Computed values

Zr2Ni2Sn (space group P42/mnm, tetragonal), structure optimized with r2SCAN / r²SCAN + Boltzmann transport with a constant relaxation time (remark: this method missed its lab check on Hall coefficients for a constant mean free path; the mean Hall coefficient's sign depends on the scattering that is assumed) / ordinary RH (B ∥ a, B → 0, 295 K) -0.016 ×10⁻¹⁰ m³/C / normal Hall coefficient at 295 K in a weak magnetic field parallel to c (negative for n-type conduction) -0.979 ×10⁻¹⁰ m³/C / direction-averaged ordinary low-field Hall coefficient RH at 295 K (negative for electrons) -0.337 ×10⁻¹⁰ m³/C
Hf3AlN (space group Cmcm, orthorhombic), r²SCAN meta-GGA geometry, axes labelled b, c, a from longest to shortest / HSE06 + Boltzmann transport with a constant mean free path (remark: the same calculation in r2SCAN missed its lab check; so anisotropic that a polycrystal's value can lie far from the mean) / ordinary RH (B ∥ a, B → 0, 295 K) 17.5 ×10⁻¹⁰ m³/C / low-field Hall coefficient R0 for H ∥ b at T = 295 K 0.947 ×10⁻¹⁰ m³/C / normal Hall coefficient at 295 K in a weak magnetic field parallel to c (negative for n-type conduction) -2.17 ×10⁻¹⁰ m³/C / direction-averaged ordinary low-field Hall coefficient RH at 295 K (negative for electrons) 5.44 ×10⁻¹⁰ m³/C
CaPtSi (space group P21/c, monoclinic), at the r2SCAN equilibrium geometry, lattice constants ordered b < a < c / LAK + Boltzmann transport with a constant relaxation time (remark: the same calculation in r2SCAN missed its lab check on Hall coefficients for a constant mean free path; a component's sign depends on the scattering that is assumed) / direction-averaged ordinary low-field Hall coefficient RH at 295 K (negative for electrons) 7.40 ×10⁻¹⁰ m³/C
PdBi2 (space group I4/mmm, tetragonal), structure optimized with r2SCAN / PBEsol + Boltzmann transport with a constant relaxation time (remark: the same calculation in r2SCAN missed its lab check on Hall coefficients for a constant mean free path; without dispersion, so weakly bound layers or chains may lie too far apart; the lattice has imaginary phonons at 295 K in one or more functionals) / ordinary RH (B ∥ a, B → 0, 295 K) -0.814 ×10⁻¹⁰ m³/C / normal Hall coefficient at 295 K in a weak magnetic field parallel to c (negative for n-type conduction) -1.71 ×10⁻¹⁰ m³/C / direction-averaged ordinary low-field Hall coefficient RH at 295 K (negative for electrons) -1.11 ×10⁻¹⁰ m³/C